Compound & Symmetry & Method & Remark & Result \\
\hline
Ni2SiGe & Pmc21 & DFT (LDA) & doubtful: it includes the strain energy of another functional's geometry & formation energy referenced to the Pnma phases of NiGe and NiSi 16.81 meV atom⁻¹ \\
TiW6 & Fmmm & MACE-MPA-0 (machine-learned potential) & - & volume per atom 16.1 Å3/atom \\